Calculated properties

GaRu3 (P6_3/mmc), (0001) facet, 4.3 Å slab | PBEsol | computed VBM–CBM gap: 0.00 eV
F3MgNa (Pm-3m) | PBE | lattice parameter along the a axis: 3.944 Å | ρ: 2.822 g/cm³ | average nearest-neighbor distance: 2.136 Å | average distance between Na and its 12 nearest neighbours: 2.789 Å [experiment: a = 3.96 Å (cubic perovskite, above 900 C); F3MgNa (orthorhombic perovskite (neighborite), Pnma): density = 3.06 g/cm³]
AlB2N3 (Imm2), (100) surface, 8.2 Å film | PBE | IP: 5.65 eV
ferroelectric LiO3Ta, Zr incorporated on the Ta sublattice, substitution level 1/8 | PBEsol | substitutional energy: 1.56 eV
Ag (R-3m), (0001) facet, 7.1 Å slab | EAM (force field) | E_surf: 0.62 J/m^2 [experiment: Ag (phase not stated): mean surface energy = 1.12 J/m² (at melting point)]
MgSeTe2Zn2 (Imm2), (010) facet, 8.6 Å slab | PBEsol | EA: 3.88 eV
C3Ge2Si5 (R3m), neutral C-on-Si antisite (site 5 of 5), 30-atom supercell | GFN1-xTB (tight binding) | average DOS within approximately ±0.4 eV of the Fermi level: 0.201 states/eV per atom
HfO2, neutral Hf vacancy in a sheet, 36-atom supercell | LDA | electron work function: 8.32 eV
Cu3Al4 (C2/m), (100) surface, 8.8 Å film | PBE | average nearest-neighbor distance: 2.588 Å | vertical distance between the film's topmost and bottommost nuclei: 8.074 Å | shortest interatomic distance: 2.534 Å
chalcopyrite CdGeAs2 (I-42d), (110) surface, 16.8 Å film | PW91 | IP: 4.90 eV
D022 NbPd3 (I4/mmm), (100) surface, 7.9 Å film | r2SCAN | electron work function: 4.67 eV
HfZrTiN3 (P3m1) | r2SCAN | ΔEf: -1.90 eV atom⁻¹